Within optB88-vdW, monoclinic Ag2AuSb4 (space group C2/m, no. 12) (remark: doubtful: it includes the strain energy of another functional's geometry) is found to have a formation energy per atom of 0.12 eV/atom. Within SCAN, Mg4Au3Ge (space group R-3m) (remark: doubtful: it includes the strain energy of another functional's geometry) is found to have a formation energy per atom of -0.61 eV/atom. cubic H8P2ClF (space group F-43m, no. 216) was studied in r2SCAN+D3(BJ) (remark: doubtful: it includes the strain energy of another functional's geometry), where its formation energy per atom equals -0.36 eV/atom. Within r²SCAN, orthorhombic Zn2CdO3 (space group Cmc21, no. 36) is found to have a formation energy per atom of -1.50 eV/atom. perovskite Ti3AlC was studied in r²SCAN, where its formation energy per atom equals -0.70 eV/atom. tetragonal NaLaPb2O6 (space group P4/mmm, no. 123) was studied in r²SCAN, where its formation energy per atom equals -1.74 eV/atom. TiHf2S3Se3 (space group R3) was studied in PBEsol (remark: doubtful: it includes the strain energy of another functional's geometry), where its formation energy per atom equals -1.46 eV/atom. Within BEEF-vdW, BiTeSe3 (space group P21/m) is found to have a formation energy per atom of -0.10 eV/atom. Within PBEsol, rhombohedral B5P2NSb2 (space group R3m, no. 160) is found to have a formation energy per atom of 0.28 eV/atom. Within PET-OMat-S (machine-learned potential), rhombohedral ordered Sc2GeTe0.25Se0.75 (space group R-3m, no. 166) is found to have a formation energy per atom of -1.18 eV/atom. rhombohedral La4MgIn3 (space group R-3m, no. 166) was studied in HSE06, where its formation energy per atom equals -0.55 eV/atom. PdPtGe (space group P63mc) was studied in PBEsol, where its formation energy per atom equals -0.48 eV/atom.